{"compound": "initially unpassivated 4H-SiC(11-20) with 3.7 nm⁻² adsorbed S", "system": "cell area 1.07 nm²", "method": "r2SCAN+rVV10", "mean net atomic charge (Bader) before modification, surface C that gains 1 added S neighbors [e]": -2.76, "mean Bader charge of surface C bonded to 1 added S, after modification [e]": -2.09, "starting mean length of the surviving C–Si back bonds at surface C to which 1 added S will be bonded [Å]": 1.793, "mean C–Si back-bond length after modification, intact back bonds of surface C bonded to 1 added S [Å]": 1.916}
{"compound": "initially clean ZrN(100) with 4.8 nm⁻² of N replaced, each by 3 Cl", "system": "cell area 0.84 nm²", "method": "r2SCAN+rVV10", "remark": "a rebuilt layer, which a real surface needn't reach", "mean net atomic charge (Bader) before modification, surface Zr that gains 1 added Cl neighbors [e]": 1.91, "mean Bader charge of surface Zr bonded to 1 added Cl, after modification [e]": 1.98, "starting mean length of the surviving Zr–N back bonds at surface Zr to which 1 added Cl will be bonded [Å]": 2.289, "mean Zr–N back-bond length after modification, intact back bonds of surface Zr bonded to 1 added Cl [Å]": 2.273}
{"compound": "reconstructed, initially clean β-Si3N4(0001) surface with 5.3 adsorbed Cl atoms per nm²", "system": "cell area 1.50 nm²", "method": "r2SCAN+rVV10", "remark": "a rebuilt layer, which a real surface needn't reach", "mean net atomic charge (Bader) before modification, surface Si that gains 1 added Cl neighbors [e]": 3.10, "mean Bader charge of surface Si bonded to 1 added Cl, after modification [e]": 3.16, "starting mean length of the surviving Si–N back bonds at surface Si to which 1 added Cl will be bonded [Å]": 1.724, "mean Si–N back-bond length after modification, intact back bonds of surface Si bonded to 1 added Cl [Å]": 1.733}
{"compound": "rearranged configuration of clean monoclinic ZrO2(001) after HBr adsorption at 2.8 molecules/nm²", "system": "cell area 1.07 nm²", "method": "r2SCAN+rVV10", "remark": "a rebuilt layer, which a real surface needn't reach", "mean net atomic charge (Bader) before modification, surface O that gains 1 added H neighbors [e]": -1.25, "mean Bader charge of surface O bonded to 1 added H, after modification [e]": -1.31, "starting mean length of the surviving O–Zr back bonds at surface O to which 1 added H will be bonded [Å]": 1.987, "mean O–Zr back-bond length after modification, intact back bonds of surface O bonded to 1 added H [Å]": 2.156}
{"compound": "initially clean Cu2O(111) with 4.8 nm⁻² of O replaced, each by 2 Cl", "system": "cell area 1.24 nm²", "method": "r2SCAN+rVV10", "remark": "a rebuilt layer, which a real surface needn't reach", "mean net atomic charge (Bader) before modification, surface Cu that gains 1 added Cl neighbors [e]": 0.52, "mean Bader charge of surface Cu bonded to 1 added Cl, after modification [e]": 0.55, "mean length of the intact back bonds to Cu, O before the modification (surface Cu bonded to 1 Cl of the added atoms) [Å]": 2.498, "mean length of the intact back bonds to Cu, O after the modification (surface Cu bonded to 1 Cl of the added atoms) [Å]": 2.675}
{"compound": "initially bare NbN(100), after replacing 10.3 N per nm² by 3 F each", "system": "0.78 nm² cell", "method": "r2SCAN+rVV10", "remark": "a rebuilt layer, which a real surface needn't reach; the slab may be too thin", "mean net atomic charge (Bader) before modification, surface Nb that gains 1 added F neighbors [e]": 1.86, "mean Bader charge of surface Nb bonded to 1 added F, after modification [e]": 2.03, "starting mean length of the surviving Nb–N back bonds at surface Nb to which 1 added F will be bonded [Å]": 2.203, "mean Nb–N back-bond length after modification, intact back bonds of surface Nb bonded to 1 added F [Å]": 2.193}
{"compound": "a rearranged form of fluorinated hexagonal La2O3(0001), with F, after replacing 1.7 O per nm² by 2 F each", "system": "1.20 nm² cell", "method": "r2SCAN+rVV10", "mean net atomic charge (Bader) before modification, surface La that gains 1 added F neighbors [e]": 2.20, "mean Bader charge of surface La bonded to 1 added F, after modification [e]": 2.22, "initial average length of the back bonds to fluorine and oxygen left intact by the modification, for surface lanthanum that binds 1 of the introduced fluorine atoms [Å]": 2.450, "avg. length of intact La–F/La–O back bonds, after modification, surface La with 1 added F [Å]": 2.441}
{"compound": "α-quartz SiO2(10-10) with 7.6 vicinal silanols per nm², after adsorbing 6.1 HF per nm²", "system": "cell area 1.31 nm²", "method": "r2SCAN+rVV10", "mean Bader charge of lifted surface O bonded to 1 H from the added atoms, before modification [e]": -1.48, "mean net Bader charge after modification, lifted surface O atoms bonded to 1 added H atoms [e]": -1.22}
{"compound": "In0.5Ga0.5As(110) + 5.5 Cl/nm² (adsorbed on the bare surface)", "system": "cell area 1.46 nm²", "method": "r2SCAN+rVV10", "remark": "a rebuilt layer, which a real surface needn't reach; the alloy is an ordered stand-in", "mean Bader charge of lifted surface In bonded to 2 Cl from the added atoms, before modification [e]": 0.74, "mean net Bader charge after modification, lifted surface In atoms bonded to 2 added Cl atoms [e]": 1.17, "initial mean length of the In–As back bonds that survive modification, for surface In that ends up lifted and bonded to 2 added Cl [Å]": 2.603, "mean bond length after surface treatment for the retained back bonds to arsenic of a lifted surface indium atom binding 2 added Cl [Å]": 2.679}
{"compound": "initially clean Ge(100)-p(2×2) with buckled dimers after adsorption of 9.4 S atoms per nm²", "system": "cell area 1.28 nm²", "method": "r2SCAN+rVV10", "remark": "a rebuilt layer, which a real surface needn't reach", "mean net atomic charge (Bader) before modification, surface Ge that gains 1 added S neighbors [e]": -0.06, "mean Bader charge of surface Ge bonded to 1 added S, after modification [e]": 0.33, "initial mean bond distance to back-bonded Ge neighbours, intact bonds, for surface Ge that takes up 1 added S [Å]": 2.495, "dbb(Ge–Ge), mean over intact back bonds, after modification, surface Ge bonded to 1 added S [Å]": 2.465}
{"compound": "initially clean Co(0001) after adsorption of 4.8 Cl atoms per nm²", "system": "cell area 0.63 nm²", "method": "r2SCAN+rVV10", "mean net atomic charge (Bader) before modification, surface Co that gains 1 added Cl neighbors [e]": -0.02, "mean Bader charge of surface Co bonded to 1 added Cl, after modification [e]": 0.15, "initial mean bond distance to back-bonded Co neighbours, intact bonds, for surface Co that takes up 1 added Cl [Å]": 2.442, "dbb(Co–Co), mean over intact back bonds, after modification, surface Co bonded to 1 added Cl [Å]": 2.455}
{"compound": "SrO-terminated tetragonal SrTiO3 (001), originally clean, after adsorbing 9.9 HF per square nanometre", "system": "cell area 1.21 nm²", "method": "r2SCAN+rVV10", "remark": "a rebuilt layer, which a real surface needn't reach", "mean net atomic charge (Bader) before modification, surface Sr that gains 3 added F neighbors [e]": 1.61, "mean Bader charge of surface Sr bonded to 3 added F, after modification [e]": 1.69, "starting mean length of the surviving Sr–O back bonds at surface Sr to which 3 added F will be bonded [Å]": 2.667, "mean Sr–O back-bond length after modification, intact back bonds of surface Sr bonded to 3 added F [Å]": 2.796}